EAM (force field) gives Mo2PtPd6 (C2/m) a bulk elastic modulus of 159 GPa.
r2SCAN+D3(BJ) predicts that neutral hydrogen in an interstitial position (H_i) in ordered MoS1.5Te0.5 (P2/m) (24-atom supercell, referenced to the pure elements) has a defect formation enthalpy ΔH_f of 1.33 eV.
r2SCAN predicts that Ti4TaAl5 (P2/m) has a shortest interatomic distance of 2.806 angstrom.
PBEsol0 gives Cs2OsO4 (I-42m) a calculated bandgap of 3.39 eV.
HSE06 gives the (101) surface of Ti4CoBi2 (I4/mcm) (10.9 Å film) a calculated bandgap of 0.00 eV.
PBEsol predicts that ruthenium substituting for bismuth (Ru_Bi) in Ba2BiTaO6 (C2/m) (on 1 of 4 sublattice sites) has a net μ_spin per cell of 1 μ_B and a largest on-site spin moment of 0.601 μ_B.
r2SCAN-L gives a neutral vacant magnesium site (Vac_Mg) (site 1 of 5) in CaMg14Zr (P4/mmm) (32-atom supercell, referenced to the pure elements) (remark: doubtful: it includes the strain energy of another functional's geometry) a defect formation enthalpy ΔH_f of 1.10 eV.
MACE-MPA-0 (machine-learned potential) predicts that a neutral vacant phosphorus site (Vac_P) (site 6 of 6) in In7P6Sb (P1) (28-atom supercell, referenced to the pure elements) has a defect formation enthalpy ΔH_f of 1.95 eV.
r2SCAN+rVV10 predicts that sodium substituting for magnesium (Na_Mg) in Mg2Pb3S5 (C2/m) (on 1 of 6 sublattice sites) (remark: doubtful) has a substitution energy E_sub of 1.10 eV.
r2SCAN predicts that La2Pd7PtAl6 (Pm) has an electronic density of states near the Fermi level (within about 0.4 eV) of 0.437 states/eV per atom and an excess enthalpy over a mechanical mixture of R-3m LaPt4Al3 and R-3m LaPd4Al3 of 9.875 meV atom⁻¹.
PBEsol predicts that a neutral vacant zirconium site (Vac_Zr) (next to 3 C and 3 N) in Zr3NbC2N2 (R-3m) (32-atom supercell, referenced to the pure elements) has a defect formation enthalpy ΔH_f of 5.26 eV.
PBEsol gives BeSeO (P2_13) a hole conductivity effective mass (directional harmonic mean) of 0.731 m_e and a maximum phonon frequency at Γ (simulation cell) of 558.9 cm⁻¹.
HSE06 gives the (010) surface of PtSbSe (Pmn21) (15.5 Å film) an electronic density of states near the Fermi level (within about 0.2 eV) of 0.377 states/eV per atom.
PBEsol gives Fe2Rh6B (Fm-3m) a unit-cell parameter a of 7.731 angstrom, a theoretical density of 10.63 g/cm³, a mean nearest-neighbor separation of 2.167 angstrom and a shortest interatomic distance of 2.005 angstrom.
r2SCAN predicts that Zn3PbSe4 (Pm-3m) has a ΔH_f of -0.42 eV/atom.
PBEsol+SOC predicts that Mn substituting for Cu in Cu3N (Pm-3m) (1 in 24) (remark: doubtful: the moment doesn't fit the electron count, so bands are partly filled on this k-mesh) has a net μ_spin per cell of 4.491 μ_B, a largest on-site spin moment of 3.641 μ_B and a largest absolute orbital contribution to an atom's magnetic moment of 0.002 μ_B.
HSE06 gives the (001) α-NaSbS2 surface (thickness t = 5.7 Å) an ionization energy of 5.53 eV.
PET-MAD-S 1.6 (machine-learned potential) gives Nb4SbSe8 (F-43m) a softest optical mode frequency at q = 0 (negative if unstable) of 27.70 cm⁻¹.
PBEsol predicts that a neutral N vacancy (5-fold site) in Zr2N2O (C2/m) (30-atom cell, from the pure elements) has a defect formation enthalpy ΔH_f of 3.50 eV.
rMS-RPBEl predicts that aluminum substituting for nickel (Al_Ni) (6-fold site) in ScNi5 (P6/mmm) (10% Al-doped) has an electronic density of states near the Fermi level (within about 0.4 eV) of 0.947 states/eV per atom, a spin polarisation of the electronic states near the Fermi level of -21.47 % and a largest on-site spin moment of 0.315 μ_B.
r2SCAN predicts that SrSbS2I (P2_1/m) has a mean atomic volume of 34.5 A^3/atom.
TM gives Mg2TiRh4In (P4/mmm) an electronic density of states near the Fermi level (within about 0.4 eV) of 0.281 states/eV per atom.
SevenNet-l3i5 (machine-learned potential) gives the (111) Mg2Si surface (Fm-3m) (thickness t = 3.7 Å) a surface energy per unit area of 0.61 J/m^2.
PET-OMat-S (machine-learned potential) gives IrNiCuAl (F-43m) a bulk elastic modulus of 195 GPa.
HSE06 gives yttrium substituting for strontium (Y_Sr) (site 2 of 4) in ordered Sr0.7Ca0.3 (P-1) (on 1 of 21 sublattice sites) a substitution energy E_sub of 0.74 eV.
PBEsol gives YAlNb2O8 (C2) (remark: doubtful: the cell and its end members may not have kept one structure) an excess enthalpy over a mechanical mixture of C2/c YNbO4 and C2/c AlNbO4 of 73.05 meV atom⁻¹.
HSE06 predicts that the (11-20) Pb2SnSSe2 surface (P-3m1) (thickness t = 6.3 Å) (remark: doubtful: the k-mesh, or the interpolation on it, may be too coarse) has a calculated bandgap of 0.00 eV.
HSE06 gives Mo substituting for Nb in Li3NbO4 (I-43m) (1 in 4) (remark: doubtful: it includes the strain energy of another functional's geometry) a substitution energy E_sub of 3.82 eV.
r2SCAN gives the (100) TbPd2Ge2 surface (I4/mmm) (thickness t = 4.2 Å) an electronic density of states near the Fermi level (within about 0.2 eV) of 1.008 states/eV per atom, a spin polarisation of the electronic states near the Fermi level of -39.66 % and a largest on-site spin moment of 5.853 μ_B.
r2SCAN gives platinum substituting for lithium (Pt_Li) in Li2MnBr4 (Cmmm) (on 1 of 8 sublattice sites) a unit-cell parameter a of 7.946 angstrom, a b-axis lattice constant of 10.98 angstrom, a unit-cell parameter c of 3.909 angstrom, a mean dopant–neighbour distance over the 6 closest atoms of 2.833 angstrom and a change in average atomic volume of 2.258 %.
r2SCAN gives a neutral bismuth-on-magnesium antisite defect (Bi_Mg) (10-fold site) in Mg6AuBi2 (P-62m) (simulation box of 27 atoms) an electronic density of states near the Fermi level (within about 0.4 eV) of 0.237 states/eV per atom.
WC gives the (100) MgCd2S3 surface (Cmc2_1) (thickness t = 18.4 Å) an E_vac − E_CBM of 4.01 eV.